Calculated properties

crystal & case & method & remark & NQCC C_Q for ¹⁷O [MHz] \\
\hline
low-density a-InGaZnO4 (ρ = 4.75 g/cm³) & O atom (bonded to 3 In and 1 Zn at 2.02 to 2.16 Å), defect-free, quenched sample 6 & r²SCAN with semicore states & such values missed their lab check; a learned potential made the glass; the sign means little, as η is near 1 & 1.72 \\